| crystal | case | method | remark | result |
|---|---|---|---|---|
| amorphous Ga-Zn mixed oxide with a molar Ga-to-Zn ratio of 1:5 | Zn atom (bonded to 5 O at 1.98 to 2.29 Å), quenched sample no. 6, free of defects | LAK on r2SCAN geometries | such values missed their lab check; a learned potential made the glass | quadrupole coupling C_Q of ⁶⁷Zn 16.3 MHz |
| amorphous In-Ga-Zn oxide (In:Ga:Zn = 1:3:6) | Zn atom (bonded to 4 O; to 5 O without the defect; 2.76 Å from the defect) at an O vacancy (charge +2; the missing O was bonded to 1 Ga and 3 Zn; nearest metals Zn at 2.0 Å, Zn at 2.0 Å, Ga at 2.2 Å, Zn at 2.8 Å and Ga at 3.0 Å) | r2SCAN | such values missed their lab check; a learned potential made the glass; includes a lasting rearrangement of the glass | quadrupole coupling C_Q of ⁶⁷Zn 21.3 MHz; field-gradient asymmetry η 0.39 |
| amorphous oxide with a metal composition of In:Ga:Zn = 1:1:2 | Zn atom (with a share of the trapped electrons; neighbours O at 2.03, 2.04 and 2.04 Å; nearest metal In at 2.77 Å; 2.45 Å from the defect) at interstitial H (charge -1; as a hydroxyl; nearest metals Zn at 2.4 Å, Zn at 2.4 Å, Zn at 2.5 Å, Zn at 2.8 Å and In at 2.9 Å) | r2SCAN | such values missed their lab check; a learned potential made the glass; it may ionize in a larger cell; metals trap two of the electrons, and in HSE06 such forms are almost never as stable as charge +1; includes a lasting rearrangement of the glass; the sign means little, as η is near 1 | quadrupole coupling C_Q of ⁶⁷Zn 13.8 MHz; field-gradient asymmetry η 0.96 |
| amorphous Ga-Zn mixed oxide with a molar Ga-to-Zn ratio of 1:2 | Zn atom (bonded to 4 O; 2.52 Å from the defect) at interstitial H (charge +1; as a hydroxyl; nearest metals Zn at 2.3 Å, Zn at 2.5 Å, Ga at 2.6 Å, Zn at 2.8 Å and Ga at 2.9 Å) | HSE06 on r2SCAN geometries | such values missed their lab check; a learned potential made the glass; includes a lasting rearrangement of the glass | quadrupole coupling C_Q of ⁶⁷Zn -12.7 MHz |